Simulation summary

| compound | symmetry | case | method | result |
|---|---|---|---|---|
| W2MoPt | Pmmm | - | r²SCAN | density of states within about 0.2 eV of the Fermi energy 0.748 states/eV per atom; Fermi velocity averaged over the Fermi surface 4.453 10⁵ m/s; intraband plasma frequency ωp (isotropic average) 6.031 eV; direction-averaged resistivity scaling figure of merit (ρ0λ) 8.214 10⁻¹⁶ Ω m² |
| Lu2AgO2 | I4/mmm | - | r²SCAN-L | calculated bandgap 0.0 eV |
| RbScGeBr2Cl4 | C2 | - | PET-OMat-S (machine-learned potential) | polycrystalline transverse sound velocity 1.362 km s⁻¹; Debye temperature from elastic constants 140.2 K |
| ordered Ba0.5Ca0.5VNiSb2 | C222 | - | r²SCAN+rVV10 | density of states within about 0.4 eV of the Fermi energy 0.539 states/eV per atom; spin polarisation in the vicinity of the Fermi level 16.02 %; maximum site-projected spin moment 2.051 Bohr magnetons |
| MnIn | P6/mmm | -1% uniaxial strain along [11-20] | HSE06 | average volume per atom 23 A^3/atom |
| TiTaW4 | Cmmm | - | WC | density of states within about 0.2 eV of the Fermi energy 0.674 states/eV per atom |
| SbSeBr (antimony selenobromide) | R3m | - | r²SCAN+D3(BJ) | calculated lowest direct band-gap energy E_dir 1.141 eV |
| TaIrCoAl | R3m | biaxial ε∥ = -1%, (110) plane | MACE-MPA-0 (machine-learned potential) | average volume per atom 14 A^3/atom |
| Ag2ScF5 | Immm | - | rev-vdW-DF2 | average volume per atom 15 A^3/atom |
| Na2ThSb2 | P-3m1 | - | r²SCAN | lowest ω_opt(Γ) (< 0 if imaginary) 91.39 cm⁻¹ |
| MgSe2 | Pnnm | - | DD-r²SCANH | calculated lowest direct band-gap energy E_dir 2.407 eV |
| PbAl2S4 | I422 | - | GW (G0W0 from HSE06) | calculated bandgap 3.2 eV |